First-principles data

1. AgCu2In [F-43m]: WC near-Fermi-level density of states (DOS, window half-width ≈ 0.2 eV) 0.263 states/eV per atom, Fermi velocity averaged over the Fermi surface 13.00 10⁵ m/s
2. AuSn2 [Fm-3m], on the lattice of IrSn2: PBEsol+SOC near-Fermi-level density of states (DOS, window half-width ≈ 0.2 eV) 0.495 states/eV per atom
3. Ni<sub>2</sub>Pd<sub>2</sub>GeSi<sub>3</sub> [Pm, #6], +0.75% biaxial strain in the (010) plane: DFT (PBEsol) near-Fermi-level density of states (DOS, window half-width ≈ 0.2 eV) 0.268 states/eV per atom, strain energy E<sub>s</sub> 0.878 meV/atom, average in-plane stress (tensile positive) 1.024 GPa
4. AlGa<sub>2</sub>NAs<sub>2</sub> [P3m1, #156], -1.5% biaxial strain in the (0001) plane: DFT (PBEsol) near-Fermi-level density of states (DOS, window half-width ≈ 0.2 eV) 0.106 states/eV per atom
5. VSiC<sub>2</sub> [P3m1, #156]: r2SCAN+rVV10 near-Fermi-level density of states (DOS, window half-width ≈ 0.2 eV) 0.364 states/eV per atom
6. PtCu2 [I4/mmm]: DFT (PBE) near-Fermi-level density of states (DOS, window half-width ≈ 0.2 eV) 0.385 states/eV per atom, Fermi velocity averaged over the Fermi surface 7.698 10⁵ m/s
7. NbTi3C2Si2 [Pmm2], -0.5% biaxial strain in the (010) plane: optB88-vdW near-Fermi-level density of states (DOS, window half-width ≈ 0.2 eV) 0.674 states/eV per atom, strain energy E<sub>s</sub> 0.518 meV/atom, average in-plane stress (tensile positive) -1.520 GPa
8. Pt<sub>2</sub>Ni<sub>4</sub>Si<sub>3</sub> [Amm2, #38], +1% uniaxial strain along [010]: DFT (PBE) near-Fermi-level density of states (DOS, window half-width ≈ 0.2 eV) 0.248 states/eV per atom, strain energy E<sub>s</sub> 0.495 meV/atom, σ (uniaxial, tension positive) 1.285 GPa
9. CoNi2Cu3 [Pmmm], -3% uniaxial strain along [010], other dimensions held: DFT (PBE) near-Fermi-level density of states (DOS, window half-width ≈ 0.2 eV) 0.789 states/eV per atom, spin polarization near E<sub>F</sub> -55.56 %, highest spin magnetic moment among all atomic sites 1.708 Bohr magnetons, σ (uniaxial, tension positive) -7.146 GPa
10. CuAgLa<sub>2</sub>Sb<sub>4</sub> [P-4m2, #115]: DFT (PBE) near-Fermi-level density of states (DOS, window half-width ≈ 0.2 eV) 0.281 states/eV per atom
11. SnNiRhMn [F-43m, #216], +2% biaxial strain in the (111) plane: revPBE near-Fermi-level density of states (DOS, window half-width ≈ 0.2 eV) 0.752 states/eV per atom, Fermi velocity averaged over the Fermi surface 4.102 10⁵ m/s, spin polarization near E<sub>F</sub> -33.92 %, highest spin magnetic moment among all atomic sites 3.674 Bohr magnetons
12. AlB2-type ZrB<sub>2</sub>: AM05 near-Fermi-level density of states (DOS, window half-width ≈ 0.2 eV) 0.102 states/eV per atom
13. TaWMoS6, sheet: DFT (PBEsol) near-Fermi-level density of states (DOS, window half-width ≈ 0.2 eV) 0.336 states/eV per atom
14. Ag2CuIn [P3m1], +4.5% shear strain between [11-20] and [0001]: rev-vdW-DF2 near-Fermi-level density of states (DOS, window half-width ≈ 0.2 eV) 0.292 states/eV per atom, Fermi velocity averaged over the Fermi surface 10.26 10⁵ m/s, strain energy E<sub>s</sub> 3.215 meV/atom, τ 1.208 GPa
15. Al<sub>5</sub>Co<sub>4</sub>Au [Cm, #8]: DFT (PBEsol) near-Fermi-level density of states (DOS, window half-width ≈ 0.2 eV) 0.798 states/eV per atom, spin polarization near E<sub>F</sub> -23.73 %, highest spin magnetic moment among all atomic sites 0.568 Bohr magnetons
16. LaAsP<sub>2</sub> [C2/m, #12], +1.5% biaxial strain in the (010) plane: PBE+D3(BJ) near-Fermi-level density of states (DOS, window half-width ≈ 0.2 eV) 0.412 states/eV per atom